Simulation summary

## LaBiFe2O6 (space group #146), biaxial ε∥ = -1%, (0001) plane
DFT (PBE) results
cell parameter a: 5.562 Å
lattice parameter c: 13.91 Å
density ρ: 7.427 g/cm^3
average nearest-neighbour interatomic distance: 2.040 Å
shortest Fe–X distance (X in the first shell): 1.933 Å
maximum first-shell bond length around iron: 2.144 Å

## W2Mo2S5Te3 (space group #8), biaxial ε∥ = -0.75%, (010) plane
PBE+D3(BJ) results
cell parameter a: 15.74 Å
b-axis lattice constant: 3.290 Å
lattice parameter c: 11.15 Å
density ρ: 7.432 g/cm^3
average nearest-neighbour interatomic distance: 2.472 Å
shortest Mo–X distance (X in the first shell): 2.398 Å